Computed values

r²SCAN run on Ge2In3IrY3 (P-62m, no. 189) finished: nearest-neighbour bond length d(Ir–In) = 2.79 angstrom, nearest-neighbour bond length d(In–Ge) = 2.81 angstrom, nearest-neighbour bond length d(Y–Ir) = 2.94 angstrom
r²SCAN run on YPt5Si (P4/mmm) finished: Y 4d projected DOS at the Fermi level (states/eV per Y atom) = 0.12, Pt 5d projected DOS at the Fermi level (states/eV per Pt atom) = 0.18, Si 3p projected DOS at the Fermi level (states/eV per Si atom) = 0.11
r²SCAN run on C2GaNb4Si (P-6m2, no. 187) finished: free-carrier plasma frequency = 3.73 eV, root-mean-square Fermi velocity = 4.89 ×10⁵ m/s, resistivity–mean free path product (ρλ) = 19.1 ×10⁻¹⁶ Ω m², smallest intraband plasma frequency = 2.44 eV, maximum Drude plasma frequency = 4.22 eV, figure of merit ρλ along the optimal transport axis = 15.1 ×10⁻¹⁶ Ω m²
r²SCAN run on Al2Ba2Pd (R-3m, no. 166) finished: nearest-neighbour bond length d(Pd–Al) = 2.58 angstrom, nearest-neighbour bond length d(Ba–Al) = 3.49 angstrom